formula; symmetry; functional; result
In4Al3P5Bi2; R3m; PET-MAD-S 1.6 (machine-learned potential); volume 21.5 Å³/atom
C13H10N4Se5; C2; rVV10; energy of formation 0.11 eV/atom